First-principles data

When GaFeSr2AsO3 (space group P4/nmm, tetragonal) is calculated with DFT (PBEsol), the modulus of elasticity in shear is 59 GPa and the E is 148 GPa.

We ran DFT (PBEsol) on Ir2ReO6 (space group P42/mnm) and found that its modulus of elasticity in shear is 94 GPa and its E is 255 GPa.

We ran r2SCAN meta-GGA on CeBN (space group Cmcm, orthorhombic) (no spin) and found that its modulus of elasticity in shear is 118 GPa and its E is 288 GPa.

We ran r2SCAN meta-GGA on Ca3P2 (space group R-3c) and found that its modulus of elasticity in shear is 21 GPa and its E is 54 GPa.

We ran r2SCAN meta-GGA on TaTi2C3 (space group Pnma, orthorhombic) and found that its modulus of elasticity in shear is 220 GPa and its E is 527 GPa.

When FeF4 (space group P21212) is calculated with r2SCAN meta-GGA, the modulus of elasticity in shear is 16 GPa and the E is 40 GPa.

When MnTlCs2Br3Cl3 (space group I4/mmm, tetragonal) is calculated with r²SCAN+rVV10, the modulus of elasticity in shear is 11 GPa and the E is 29 GPa.

We ran r2SCAN meta-GGA on Be3Ni6MnSi2 (space group P4/mmm, tetragonal) and found that its modulus of elasticity in shear is 82 GPa and its E is 215 GPa.

We ran r²SCAN+U on Ni4SrO8 (space group R-3m, rhombohedral) and found that its modulus of elasticity in shear is 53 GPa and its E is 135 GPa.

We ran r2SCAN meta-GGA on RuCrBaH6 (space group Cc, monoclinic) and found that its modulus of elasticity in shear is 27 GPa and its E is 70 GPa.

We ran r2SCAN meta-GGA on ZrHf7C8 (space group Fm-3m, cubic) and found that its modulus of elasticity in shear is 191 GPa and its E is 455 GPa.

We ran r2SCAN meta-GGA on ScInB2O6 (space group R-3, rhombohedral) and found that its modulus of elasticity in shear is 82 GPa and its E is 214 GPa.

When Mn3BeO4 (space group Pmn2_1, orthorhombic) is calculated with r²SCAN+U, the modulus of elasticity in shear is 41 GPa and the E is 112 GPa.

We ran r2SCAN meta-GGA on MnMoNbB2 (space group P4/mbm, tetragonal) and found that its modulus of elasticity in shear is 179 GPa and its E is 433 GPa.

When Al2Mo4O9 (space group P321) is calculated with r²SCAN+U, the modulus of elasticity in shear is 92 GPa and the E is 240 GPa.

When Co4AgZn5 (space group C2221) is calculated with DFT (PBEsol), the modulus of elasticity in shear is 61 GPa and the E is 162 GPa.